Simulation summary

We ran PET-MAD-S 1.6 (machine-learned potential) on an In dopant on a Si site (In_Si) in Cu3Si in C2/m (1 in 8) and found that its substitutional energy is 0.4 eV.

When an Al dopant on a Si site (Al_Si) (site 2 of 3) in SiO2 in C2/m (1 in 12) is calculated with DFT-r2SCAN, the substitutional energy is 2.8 eV.

We ran SevenNet-0 (machine-learned potential) on P substituting for C (next to 2 Ta and 4 Ti) in Ti2TaNbC4 in Pmmm (1 in 16) and found that its substitutional energy is 0.1 eV.

When a Rb dopant on a Cs site (Rb_Cs) (next to 2 Br, 3 Cl and 1 H) in Cs4HCl2Br in P2/m (1 in 16) is calculated with DFT-HSE06 (remark: doubtful: it includes the strain energy of another functional's geometry), the substitutional energy is 0.1 eV.

When Cr substituting for V in VSnS2Se2 in P-3m1 (1 in 4) is calculated with DFT-r2SCAN (remark: doubtful: it includes the strain energy of another functional's geometry), the substitutional energy is 0.5 eV.

We ran DFT-PBEsol on an As dopant on a P site (As_P) in Ta4CoP in P4/mcc (1 in 4) and found that its substitutional energy is 1.2 eV.

When a Ga dopant on a Si site (Ga_Si) (site 1 of 4) in HfW2TiSi4 in Pm (1 in 16) is calculated with DFT-PBEsol, the substitutional energy is 0.8 eV.

When a Ga dopant on an Au site (Ga_Au) (site 1 of 3) in Ca3Au4 in R-3 (1 in 16) is calculated with r2SCAN+SOC (remark: doubtful: it includes the strain energy of another functional's geometry), the substitutional energy is 0.9 eV.

When a Se dopant on a N site (Se_N) (next to 3 Nb and 3 Ta) in Ta2Nb3CN4 in P-6m2 (1 in 16) is calculated with DFT-r2SCAN, the substitutional energy is 4.1 eV.

When Cu substituting for Pd (13-fold site) in Pd6Al5 in C2/m (1 in 18) is calculated with r2SCAN+SOC (remark: doubtful: it includes the strain energy of another functional's geometry), the substitutional energy is 1.2 eV.

We ran rev-vdW-DF2 on an As dopant on a Se site (As_Se) (site 1 of 2) in Ta2WSe2Te4 in P3m1 (1 in 8) (remark: doubtful: it includes the strain energy of another functional's geometry) and found that its substitutional energy is 1.0 eV.

We ran DFT-PBEsol on a Ni dopant on a Rh site (Ni_Rh) in Ba2RuRhGe2 in P-4m2 (1 in 4) and found that its substitutional energy is 0.8 eV.

We ran r2SCAN+SOC on a Be dopant on a Sn site (Be_Sn) in Ti2Sn in P6_3/mmc (1 in 12) (remark: doubtful: it includes the strain energy of another functional's geometry) and found that its substitutional energy is 1.2 eV.

When a Ga dopant on a Bi site (Ga_Bi) in Bi2O2Te in I4/mmm (1 in 10) is calculated with DFT-HSE06, the substitutional energy is -0.2 eV.

When an As dopant on a Sb site (As_Sb) in YGa2Sb in P4/mmm (1 in 8) is calculated with DFT-PBEsol, the substitutional energy is -0.1 eV.

When a Mo dopant on a W site (Mo_W) in Nb6WRh in Pm-3 (1 in 4) is calculated with DFT-r2SCAN, the substitutional energy is -0.1 eV.

We ran DFT-PBEsol on a Pd dopant on a Cr site (Pd_Cr) (6-fold site) in C14 TiCr2 in P6_3/mmc (1 in 24) and found that its substitutional energy is -0.1 eV.

We ran r2SCAN+SOC on a Ga dopant on a Si site (Ga_Si) (next to 3 Co, 4 Hf, 1 Nb and 1 Si) in HfNbCoSi2 in C2/m (1 in 12) (remark: doubtful: it includes the strain energy of another functional's geometry) and found that its substitutional energy is 1.1 eV.

When a Sb dopant on a Mo site (Sb_Mo) in MoN in P3m1 (1 in 18) is calculated with DFT-HSE06, the substitutional energy is 4.2 eV.

When a Sb dopant on a Ge site (Sb_Ge) in CaMgGe in P4/nmm (1 in 8) is calculated with DFT (LDA) (remark: doubtful: it includes the strain energy of another functional's geometry), the substitutional energy is -0.1 eV.

When Ga substituting for Hg in CsRbCdHgSb2 in P3m1 (1 in 4) is calculated with r2SCAN+D3(BJ)-ATM (remark: doubtful: it includes the strain energy of another functional's geometry), the substitutional energy is 0.6 eV.

When a Hf dopant on a Ti site (Hf_Ti) in TiSiC2 in Pmc2_1 (1 in 8) is calculated with MACE-MPA-0 (machine-learned potential), the substitutional energy is -0.1 eV.

When Cd substituting for Ga (site 1 of 5) in ZnIn4Ga5 in P1 (1 in 15) is calculated with PET-MAD-S 1.6 (machine-learned potential) (remark: doubtful), the substitutional energy is 0.2 eV.

We ran DFT-r2SCAN on a Pt dopant on a Cu site (Pt_Cu) (site 3 of 3) in Y2Cu4SnGe3 in C222 (1 in 12) and found that its substitutional energy is -1.2 eV.

When a S dopant on a Se site (S_Se) (site 2 of 8) in V9Se8 in P1 (1 in 16) is calculated with DFT-r2SCAN, the substitutional energy is -0.7 eV.

We ran PET-MAD-S 1.6 (machine-learned potential) on a Cl dopant on a Se site (Cl_Se) in PbSe2 in Pa-3 (1 in 16) and found that its substitutional energy is -1.2 eV.

When a Sn dopant on an Al site (Sn_Al) (site 6 of 7) in Al7P5As2 in Cm (1 in 21) is calculated with r2SCAN+D3(BJ) (remark: doubtful), the substitutional energy is 2.2 eV.

We ran MACE-MPA-0 (machine-learned potential) on an Ag dopant on an Al site (Ag_Al) in Al6Ge5 in R-3c (1 in 24) and found that its substitutional energy is 0.3 eV.

When W substituting for Ta (site 1 of 2) in Ta4SnC2As in P-6m2 (1 in 16) is calculated with DFT-PBEsol, the substitutional energy is 1.5 eV.

We ran PET-OMAD-S (machine-learned potential) on a Bi dopant on a Te site (Bi_Te) (site 2 of 3) in Zr2Ti2Se5Te3 in P1 (1 in 9) (remark: doubtful: it includes the strain energy of another functional's geometry) and found that its substitutional energy is 1.2 eV.

We ran r2SCAN-L on a Br dopant on an I site (Br_I) in Mo3S3I in R-3 (1 in 4) (remark: doubtful: it includes the strain energy of another functional's geometry) and found that its substitutional energy is -0.5 eV.

We ran AM05 on Hf substituting for Ta (site 1 of 2) in Ta4Mo3 in R-3m (1 in 16) (remark: doubtful: it includes the strain energy of another functional's geometry) and found that its substitutional energy is 0.5 eV.